DFT results

## Cd2AuGaTe4 in I-42m
r²SCAN+rVV10 results
NN Ga–Te separation: 2.64 Å
NN Au–Te separation: 2.74 Å
NN Cd–Te separation: 2.81 Å

## CaMg4Si3 in P4/mmm
r²SCAN results
nearest-neighbour Si–Si distance: 2.38 Å
NN Mg–Si separation: 2.70 Å
NN Ca–Si separation: 3.35 Å

## Ti₃Fe₈Al in R3m, #160
r²SCAN results
nearest-neighbour Fe–Fe distance: 2.39 Å
NN Ti–Fe separation: 2.78 Å
NN Fe–Al separation: 2.81 Å

## V₄Cr₂Al₃C₃ in C2/c, #15
r²SCAN results
NN Cr–C separation: 2.00 Å
NN V–C separation: 2.00 Å
NN Cr–Al separation: 2.67 Å

## K₃YSb₂Te₆ in C2/m, #12
r²SCAN+rVV10 results
NN Sb–Te separation: 3.09 Å
NN Y–Te separation: 3.10 Å
NN K–Te separation: 3.48 Å

## CaAg₃Al in P6₃/mmc, #194
r²SCAN results
NN Ag–Al separation: 2.62 Å
NN Ca–Ag separation: 3.19 Å

## ScAuSb₂ in P4/nmm, #129
r²SCAN results
NN Au–Sb separation: 2.87 Å
nearest-neighbour Sb–Sb distance: 3.00 Å
NN Sc–Sb separation: 3.08 Å

## C₁₆H₁₄CdN₄O₂Se₂ in P2₁/c, #14
r²SCAN+rVV10 results
NN C–H separation: 1.08 Å
NN C–N separation: 1.17 Å
NN C–O separation: 1.22 Å
nearest-neighbour C–C distance: 1.38 Å
NN C–Se separation: 1.79 Å
NN Cd–N separation: 2.32 Å